First-principles data

Formula & Space group & Method & E$_f$ [eV atom⁻¹] \\
\hline
monoclinic TlSbP$_2$Se$_6$ & P2$_1$ & r2SCAN+rVV10 & -0.24 \\
cubic Pd$_2$InTe & Fm$\bar{3}$m & r2SCAN+rVV10 & -0.25 \\
monoclinic Li$_7$Ge$_2$VO$_{10}$ & Cm & DFT-r2SCAN & -2.29 \\
Mo2PoO8 & P-3m1 & r2SCAN+D4 & -1.77 \\